DFT results

LaPtCu4 (P-6m2, hexagonal) by HSE06 hybrid DFT => density of states within about 0.2 eV of the Fermi energy 0.368 states/eV per atom
ZrNi6Al (P4/mmm, tetragonal) by HSE06 hybrid DFT => density of states within about 0.2 eV of the Fermi energy 0.458 states/eV per atom, polycrystalline shear modulus in the Voigt-Reuss-Hill approximation 81.35 GPa, Young's modulus (Voigt–Reuss–Hill average) 213.6 GPa, stiffness matrix element C11 251.9 GPa, stiffness matrix element C12 167.1 GPa, stiffness matrix element C13 153.8 GPa
Sc3Co2Ga (P4/mmm, tetragonal), -3.6% uniaxial strain along [001], other dimensions held by optB86b-vdW => density of states within about 0.2 eV of the Fermi energy 0.508 states/eV per atom, DOS spin polarization near EF 23.65 %, maximum local spin moment 0.590 μB
Sc4Au3In (R-3m), +2% biaxial strain in the (10-10) plane by SOGGA => density of states within about 0.2 eV of the Fermi energy 0.823 states/eV per atom, strain energy per atom 7.589 meV per atom, avg. in-plane stress (+ = tension) 3.032 GPa
MAX-phase niobium germanium carbide by r2SCAN meta-GGA => density of states within about 0.2 eV of the Fermi energy 0.336 states/eV per atom
CaSc2AlO (P4/mmm) by DFT (PBEsol) => density of states within about 0.2 eV of the Fermi energy 0.495 states/eV per atom, polycrystalline shear modulus in the Voigt-Reuss-Hill approximation 63.62 GPa, Young's modulus (Voigt–Reuss–Hill average) 153.9 GPa, stiffness matrix element C11 167.4 GPa, stiffness matrix element C12 72.39 GPa, stiffness matrix element C13 37.01 GPa
HfMnAu4 (C2/m, monoclinic), +4.5% shear strain between [010] and [100] by DFT-LDA => density of states within about 0.2 eV of the Fermi energy 0.411 states/eV per atom, DOS spin polarization near EF 24.77 %, maximum local spin moment 3.858 μB
TaPd (P4/mmm) by r2SCAN+SOC => density of states within about 0.2 eV of the Fermi energy 0.733 states/eV per atom